Computed values

Q: What does r2SCAN give for La2PdPtZn (P21/m)?
A: The imaginary part of the interband dielectric function at 0.5 eV is 84, the imaginary part of the interband dielectric function at 0.75 eV is 52, the imaginary part of the interband dielectric function at 1 eV is 37, the imaginary part of the interband dielectric function at 1.25 eV is 26, the imaginary part of the interband dielectric function at 1.5 eV is 19 and the imaginary part of the interband dielectric function at 2 eV is 11.

Q: What does r2SCAN give for MgAl2 (I41/amd)?
A: The imaginary part of the interband dielectric function at 0.5 eV is 132, the imaginary part of the interband dielectric function at 0.75 eV is 84, the imaginary part of the interband dielectric function at 1 eV is 56, the imaginary part of the interband dielectric function at 1.25 eV is 39, the imaginary part of the interband dielectric function at 1.5 eV is 34 and the imaginary part of the interband dielectric function at 2 eV is 27.